## the gas-phase reaction Ni(CO)4 → Ni(CO)3 + CO
ωB97M(2)//PBE0-D3(BJ) results
remark: the same calculation in ωB97M-V missed its lab check
reaction enthalpy at 298 K: 157.2 kJ/mol

## α-AlF₃(011̄2) carrying one AlF₃ adspecies, reaction Al(CO)* + 3 F* → AlF3(CO)(g) at the added Al atom (originally bonded to 5 F), 1.92 nm² supercell
ωB97M-V//r2SCAN+rVV10 results
remark: not checked against measurements; a state may be metastable
desorption energy of the etch product: 2.57 eV

## Ge(001)–Al₂O₃ interface, O atom (bonded to 3 Al at 1.75 to 2.17 Å; 5.4 Å into the amorphous Al2O3 from the interface) in a stack
r2SCAN ΔSCF on HSE06 geometries results
remark: atoms' shifts narrowly missed their lab check; one small model of the interface
core-level O 1s binding-energy shift (relative to the mean line inside the amorphous Al2O3): -0.53 eV

## the gas-phase dissociative electron attachment e⁻ + AlMeI → AlI⁻ + CH3
ωB97M-V//ωB97X-D3(BJ) results
remark: not checked against measurements
thermochemical threshold energy at 0 K: 1.05 eV

## α-cristobalite SiO2(101) with 4.9 single silanols per nm², etch step (*O)3HfF + H2O(g) → (*O)2HfF(OH)···*OH (H2O adding across the Hf-O back bond; Hf in place of the reacting Si atom), 1.63 nm² cell
transition-state theory on HSE06-D3(BJ)//r2SCAN+rVV10 results
remark: r2SCAN+rVV10 missed its lab check on barriers
log10 of the rate of crossing the barrier in s⁻¹ (from the gas at 1 Torr, per free site, 250 °C): 4.0
log10 of the rate of crossing the barrier in s⁻¹ (from the gas at 1 Torr, per free site, 600 °C): 3.4
log10 of the rate constant of crossing the barrier in s⁻¹ (from the adsorbed state, 25 °C): 0.6
log10 of the rate constant of crossing the barrier in s⁻¹ (from the adsorbed state, 250 °C): 6.0
log10 of the rate constant of crossing the barrier in s⁻¹ (from the adsorbed state, 600 °C): 8.9

## As substituting for one Cu atom at a depth of 1.0 Å in Al-terminated θ-CuAl₂(001), optimized geometry has As off its nominal site
rev-vdW-DF2 results
remark: this method missed its lab check on pure metals
substitution energy (As taken from gaseous AsH3 minus 3/2 H2, Cu returned to solid Cu): -1.11 eV
segregation energy (from the like site 3.5 Å deep, negative if this site is favored): -1.65 eV

## baddeleyite-type hafnium dioxide, Pd substituting for Hf (Pd_Hf), charge 0, atom: O with 3 Hf at 2.06 to 2.11 Å, 2.8 Å from the defect
PBEsol ΔSCF on r2SCAN geometries results
remark: such values missed their lab check
core-level O 1s binding-energy shift (relative to the same site in the perfect crystal): -0.70 eV
core-level O 1s binding-energy shift (relative to the mean over O's sites in the perfect crystal): -0.46 eV

## bare W(110), C atom (bonded to 3 F and C; C-F 1.34 to 1.35 Å, C-C 1.51 Å) of intact adsorbed hexafluoroacetylacetone (enol), coverage 0.88 per nm²
PBEsol ΔSCF on r2SCAN+rVV10 geometries results
remark: not checked against measurements
core-level C 1s binding-energy shift (relative to C bonded to 3 F and C in gaseous Hhfac, 1.32, 1.34, 1.35 and 1.54 Å from its heavy neighbours, after adding the adsorbate-free surface's work function): -2.41 eV

## gas-phase ion-pair formation e⁻ + Co(C2Me2)(CO)(NO) → Co(CO)(NO)⁻ + MeC≡CMe⁺ + e⁻, C2Me2: 2-butyne
B2GP-PLYP-D3(BJ)//ωB97X-D3(BJ) results
remark: not checked against measurements
thermochemical threshold energy at 0 K: 9.62 eV

## Cu(110) surface carrying 11.2 adsorbed chlorine atoms per nm², with no termination before adsorption, 0.72 nm² supercell
r2SCAN+rVV10 results
remark: a rebuilt layer, which a real surface needn't reach
number of broken back bonds in the cell: 10

## gas-phase dissociative ionization e⁻ + MoO2(NMe2)2 → MoO(NMe2)2 + O⁺ + 2 e⁻
B2GP-PLYP-D3(BJ)//ωB97X-D3(BJ) results
remark: not checked against measurements
thermochemical threshold energy at 0 K: 20.57 eV

## zinc-blende indium monophosphide, Cu interstitial (Cuᵢ)
DD-RSH-CAM + a hydrogenic model with r2SCAN's band mass results
remark: a lower state may be missing; less sure for a partly filled d or f shell; this method missed its lab check
transition level above valence band (+1/0): 1.45 eV
transition level below conduction band (+1/0): 0.00 eV

## tetragonal Hf₂Ga (#140), r2SCAN-optimized geometry
HSE06 + Boltzmann transport with a constant mean free path results
remark: the same calculation in r2SCAN missed its lab check
apparent carrier density from the size of the mean Hall coefficient at 295 K: 2.25 ×10²² cm⁻³
Hall mobility at 295 K per nm of mean free path: 2.25 cm²/(V s)

## elemental silicon-I, Hf interstitial (Hfᵢ), at the lowest point of the migration energy curve
DFT (PBEsol) results
remark: the same calculation in r2SCAN missed its lab check
lowest principal value of the elastic dipole (positive if it expands the crystal) (charge 0): 5.4 eV
middle principal value of the elastic dipole (positive if it expands the crystal) (charge 0): 5.4 eV
highest principal value of the elastic dipole (positive if it expands the crystal) (charge 0): 5.7 eV

## amorphous ternary oxide containing gallium and zinc in a mole ratio of 2 to 1, O atom (neighbours Ga at 1.83 Å (which has 4 O), Ga at 1.86 Å (4 O), Ga at 1.89 Å (4 O)), defect-free, melt-quenched sample 2
LAK ΔSCF on r2SCAN geometries results
remark: not checked against measurements; a learned potential made the glass
core-level O 1s binding-energy shift (relative to its element's mean in the defect-free film): 0.44 eV

## (112̄4)[11̄00] STGB in hcp Hf
r2SCAN meta-GGA results
remark: not checked against measurements; a lower structure may exist; may depend on the cell's size; the boundary is a wide layer
work of separation to the crystal's plain, relaxed faces: 3.78 J/m²

## the reaction Ni(CH3CH(CH2)CH3)(tmeda)Cl* → Ni(tmeda)Cl* + CH3CH(CH2)CH3* on Al/Ni-terminated NiAl(110), tmeda: tetramethylethylenediamine
rev-vdW-DF2 results
Ni-C distance in the transition state (breaking bond): 2.31 Å
magnitude of the transition state's imaginary frequency (rigid slab): 526 cm-1
net Bader charge on the adsorbate in the transition state: -0.10 e
zero-point correction to the forward barrier: -0.09 eV

## gas-phase dissociation InCl(OiPr)⁻ → InCl + OiPr⁻
ωB97M-V//ωB97X-D3(BJ) results
remark: not checked against measurements
dissociation energy at 0 K: 2.38 eV

## dissociation of an isolated SO₂H₂ molecule into S(O)H₂ and O⁻ upon capture of a free electron
B2GP-PLYP-D3(BJ)//ωB97X-D3(BJ) results
remark: not checked against measurements
thermochemical threshold energy at 0 K: 2.92 eV

## SiF₄ on the Ni/Si-terminated NiSi(010) surface (b < a < c setting)
detailed balance with unit sticking on optB88-vdW//rev-vdW-DF2 results
remark: the same calculation in rev-vdW-DF2 missed its lab check on binding energies
log10 of the desorption rate constant in s⁻¹ (200 °C): 12.4
log10 of the desorption rate constant in s⁻¹ (300 °C): 12.7
log10 of the desorption rate constant in s⁻¹ (400 °C): 12.9

## a free-standing (011) film of 8 cation layers cut from monoclinic (P21/c) Hf0.5Zr0.5O2, Hf and Zr in alternate planes, with 3 × (O replaced by NH) on each face per 38 Å² cell
r2SCAN+rVV10 results
remark: not checked against measurements
surface energy (mean of both faces, relative to the crystal and free NH3 and H2O at 0 K): 3.11 J/m2
energy relative to the bulk monoclinic (P21/c) phase and free NH3 and H2O at 0 K: 912.5 meV per cation
energy change from the bare film (per O replaced by NH, taking up NH3 and giving off H2O, negative if favorable): 0.956 eV

## Rh(CH₃)(CO)₂ on Rh(211)
RPBE//rev-vdW-DF2 results
remark: the same calculation in rev-vdW-DF2 missed its lab check
formation energy (against Rh(s), CH4(g), H2O(g) and H2(g)): 3.38 eV

## hydroxylated β-Ga₂O₃ substrate, (010) face, OH site density 5.8 nm^-2 (terminal) and 5.8 nm^-2 (bridging), reaction O-H* + (O)2GaMe* → (O)3Ga* + CH4 (later ligand exchange; following O-H* + GaMe3 → O-GaMe2* + CH4 and then O-H* + O-GaMe2* → (O)2GaMe* + CH4; the grafted Ga is bonded to two O and two OH of the surface), 1.37 nm² supercell
transition-state theory on HSE06-D3(BJ)//r2SCAN+rVV10 results
remark: r2SCAN+rVV10 missed its lab check on barriers
log10 of the rate constant of crossing the barrier in s⁻¹ (100 °C): -7.4
log10 of the rate constant of crossing the barrier in s⁻¹ (200 °C): -3.2
log10 of the rate constant of crossing the barrier in s⁻¹ (300 °C): -0.4
log10 of the rate constant of crossing the barrier in s⁻¹ (400 °C): 1.5

## InGaZnO₄ with an amorphous structure, Zn atom (bonded to 4 O; 3.56 Å from the defect) at interstitial H (charge -1; as a hydroxyl; nearest metals Ga at 2.5 Å, Zn at 2.7 Å, In at 3.0 Å, In at 3.2 Å and Zn at 3.6 Å)
HSE06 on r2SCAN geometries results
remark: such values missed their lab check; a learned potential made the glass; metals trap two of the electrons, and in HSE06 such forms are almost never as stable as charge +1; includes a lasting rearrangement of the glass
quadrupole coupling C_Q of ⁶⁷Zn: 36.6 MHz

## gaseous SiH2MeCl, name: chloro(methyl)silane
r2SCAN-D4//ωB97X-D3(BJ) results
remark: this method's mean absolute error is over its lab check's limit; the ion is at best metastable
adiabatic electron affinity: -0.38 eV

## gas-phase dissociation GaH3(PMe3)⁻ (in loosely held pieces) → GaH3⁻ + PMe3
ωB97M-V//ωB97X-D3(BJ) results
remark: not checked against measurements; the ion is at best metastable; a dipole-bound anion wouldn't show in this basis
dissociation energy at 0 K: 0.28 eV

## In-Ga-Zn oxide (amorphous, 2:1:1 metal atomic ratio), In atom (neighbours O at 2.11, 2.16, 2.21, 2.24, 2.27 and 2.30 Å; nearest metal Zn at 3.17 Å; 4.74 Å from the defect) at an O vacancy holding one H (charge 0; as H on metal; the missing O was bonded to 3 In and 1 Zn; nearest metals In at 1.8 Å, Zn at 2.1 Å, In at 2.2 Å, In at 2.4 Å and Ga at 3.3 Å)
HSE06 on r2SCAN geometries results
remark: not checked against measurements; a learned potential made the glass; it may ionize in a larger cell; this method's Ga and In couplings were 30 to 70% too small in two measured radicals; the isotropic part lacks core polarization; this form is never the stable one in HSE06
isotropic ¹¹⁵In hyperfine coupling: 42.3 MHz
principal ¹¹⁵In hyperfine value (smallest in size): 41.4 MHz
principal ¹¹⁵In hyperfine value (middle in size): 42.6 MHz
principal ¹¹⁵In hyperfine value (largest in size): 42.9 MHz

## CF₃C(O)₂CHC(CF₃)O on Ru(0001)
rev-vdW-DF2 results
remark: this method missed its lab check
formation energy (against H2O(g), CH4(g), HF(g) and H2(g)): 8.21 eV

## gaseous InHBr, name: bromohydridoindium
ωB97M-V//ωB97X-D3(BJ) results
In 5p share of the extra electron's orbital in the relaxed anion: 35 %
In 5s share of the extra electron's orbital in the relaxed anion: 29 %
H 1s share of the extra electron's orbital in the relaxed anion: 21 %
Br 4p share of the extra electron's orbital in the relaxed anion: 11 %
root-mean-square radius of the extra electron's orbital in the relaxed anion: 2.2 Å

## D022 tantalum trialuminide
optB88-vdW//rev-vdW-DF2 results
formation energy: -0.32 eV/atom
measured: formation enthalpy -95.3 kJ/mol, or -0.247 eV/atom (298 K, Knudsen effusion mass spectrometry)

## amorphous Si₂N₂O surface terminated with 1.7 NH₂, 3.4 OH and 3.4 NH groups per nm², reaction N-H* + MoCl5 → N-MoCl4* + HCl at a full inhibitor layer of (dimethylamino)trimethylsilane (bound by SiMe3(NMe2) + H* → SiC3H9* + C2H7N; 2.5 per nm²), less one molecule per cell,, 10 Pa gas pressure, 1.18 nm² cell
transition-state theory on r2SCAN+rVV10 results
remark: not checked against measurements; its edge-sharing tetrahedra may be unusually reactive; one patch of a glass that a learned potential made; the slab has a lower form; with estimated vibrations
log10 of the net rate per site in s⁻¹, ignoring competing reactions (250 °C): -4.3
log10 of the net rate per site in s⁻¹, ignoring competing reactions (400 °C): -3.7
log10 of the net rate per site in s⁻¹, ignoring competing reactions (550 °C): -3.3

## [Al(C₂H₅NO₂)(OH)(H₂O)₄]²⁺ complex in water, octahedral, singlet, ligand bound by 1 carboxyl O, protonated at amine N; ligand, in any protonation state: glycinate
B3LYP-D4/C-PCM with no outer waters results
O-H bond length of the most positive H: 0.972 Å
zero-point energy: 522.2 kJ/mol
coordination number of Al: 6